With LAK on r2SCAN geometries, we obtain for a Ga atom (bonded to 5 O; 2.97 Å from the defect) at an O vacancy holding one H (charge -1; as H on metal; the missing O was bonded to 3 In and 1 Ga; nearest metals Ga at 1.9 Å, In at 2.6 Å, In at 2.7 Å, In at 3.1 Å and Ga at 3.2 Å) in low-density non-crystalline InGaZnO4 (mass density 5.53 g/cm³) (remark: such values missed their lab check; a learned potential made the glass; metals trap two of the electrons, and in HSE06 such forms are almost never as stable as charge +1; includes a lasting rearrangement of the glass) a ⁷¹Ga quadrupolar coupling constant C_Q of 24.2 MHz.